Calculations on an orthorhombic (Pca2_1) ZrO₂(001) ferroelectric capacitor with W(110) electrodes at zero bias (8 cation planes thick, bcc W strained to fit the film, abrupt single-domain model, polarization counted from cubic fluorite, with 1/2 O removed for each outermost cation at its top interface, polarized away from the top interface, planes counted from the interface that the polarization points away from) with r2SCAN+rVV10 (remark: not checked against measurements) yield a density of states at the Fermi level in cation plane 1 of 0.18 per eV per cation, a density of states at the Fermi level in cation plane 2 of 0.0080 per eV per cation, a density of states at the Fermi level in cation plane 3 of 0.00057 per eV per cation, a density of states at the Fermi level in cation plane 4 of 6.1e-05 per eV per cation, a density of states at the Fermi level in cation plane 5 of 4.6e-05 per eV per cation and a density of states at the Fermi level in cation plane 6 of 0.00051 per eV per cation.

Calculations on ZrO₂:V,N (P21/c monoclinic) with 3.12% cation-site V and 1.56% anion-site N (stress-free, one quasi-random Zr31VO63N cell) with GGA-PBEsol yield a mean static permittivity (at fixed strain) of 21.2, a lowest principal static permittivity (at fixed strain) of 17.7, a middle principal static permittivity (at fixed strain) of 22.5 and a highest principal static permittivity (at fixed strain) of 23.4.

Calculations on NO on the (110) surface of molybdenum precovered with 1.7 C₆H₆ species per nm² (1.75 nm² cell) with r2SCAN+rVV10//rev-vdW-DF2 (remark: the same calculation in rev-vdW-DF2 missed its lab check on clean surfaces) yield an adsorption energy (negative if bound) of -4.13 eV.

With PBEsol on r2SCAN geometries, we obtain for an extra Co atom in organosilicate glass (SiCOH) with one methyl group to three Si (charge +1, mean over cells) (remark: not checked against measurements; the glass is a bond-switching model) a barrier to migrate 10 Å from its lowest site of 0.75 eV.

Calculations on F on O's site next to La on Zr's site in ZrSiO4 (I41/amd) (charge -1, spin 1/2, about Cs symmetry) with DD-PBE0 on HSE06 geometries (remark: this charge is never the stable one) yield a net spin on all the F atoms of 0.03 electrons, a net spin on all the La atoms of 0.00 electrons, a net spin on all the O atoms of 0.19 electrons, a net spin on all the Si atoms of 0.02 electrons and a net spin on all the Zr atoms of 0.76 electrons.

With HSE06, we obtain for a pair made of a Ga vacancy and a F substitutional on N in α-GaN (in its lowest form at each charge) (remark: not checked against measurements) a relaxation volume (charge 0) of 4.9 Å³, a slope of the formation energy with tensile biaxial strain in the (001) plane (charge 0) of -94 meV/%, a slope of the formation energy with tensile strain under uniaxial stress along [100] (charge 0, minimum over orientations) of -43 meV/% and a slope of the formation energy with tensile strain under uniaxial stress along [100] (charge 0, maximum over orientations) of -15 meV/%.

Calculations on an O atom (bonded to 2 In and 2 Ga at 1.86 to 2.20 Å) in amorphous In-Ga-Zn oxide (In:Ga:Zn = 3:1:1) (defect-free, quenched sample 5) with r2SCAN with semicore states (remark: such values missed their lab check; a learned potential made the glass; the sign means little, as η is near 1) yield a quadrupole coupling C_Q of ¹⁷O of -1.76 MHz.

Calculations on a C substitutional on Ga in ordered Ga₀.₂₅Al₀.₇₅P (P-43m, no. 215) (an ordered alloy) with HSE06 (remark: this method missed its lab check) yield a transition level above valence band (+1/-1) of 1.74 eV and a transition level below conduction band (+1/-1) of 0.56 eV.

Calculations on a Fe substitutional on Zr in monoclinic ZrO₂ (P2₁/c, no. 14) (net spin 6 μB at charge +2 and 5 μB at charge +1) with HSE06 (remark: such energies were too low in their lab check) yield a vertical emission energy if radiative (electron capture at charge +2) of 3.68 eV.

With r2SCAN+rVV10, we obtain for the reaction Y-O-H* + SiMe3(NMe2) → Y-O-SiMe3* + HNMe2 (next cycle's ligand exchange; following O-H* + YCp3 → O-Y(C5H5)2* + CpH and then O-Y(C5H5)2* + H2O → O-Y(C5H5)(OH)* + CpH and then O-Y(C5H5)(OH)* + H2O → O-Y(OH)2* + CpH; the grafted Y is bonded to three O and one OH of the surface) on OH-terminated α-cristobalite SiO₂(101) with 4.9 OH nm⁻² as single silanols (1.63 nm² cell) (remark: a surface group had already gained or lost an atom, unlike in the equation; the reference surface relaxed to a lower form; the starting fragment isn't quite the equation's) a length of the new Si-O bond in the product of 1.62 Å.

Calculations on the band of the Si-H stretch of SiH bonded to Ge and two Si (one mode per cell) beside the reacting site before the step Si2H6(g) → Si2H5* + H* (at two bonded surface atoms (bare Ge and bare Ge)) on H-terminated Si(110) (apart from the reaction site) (1.3 nm² cell) with GGA-PBEsol (remark: not checked against measurements) yield an infrared intensity (per cell, field normal to the surface) of 8.6 km/mol.

With rev-vdW-DF2, we obtain for the transition state for O penetration into the Ru(10-11) surface (the most weakly bound atom of an adsorbed layer of 10.6 O atoms/nm² (7 per cell), with the others left on the surface, between its most stable site up to 2.15 Å deep and that 2.15 to 4.3 Å deep) a height of O above the clean surface's top atoms of -2.59 Å, a distance from O to the nearest Ru of 1.85 Å, a distance from O to the nearest other O of the layer of 3.94 Å and a Bader charge of O of -0.91 e.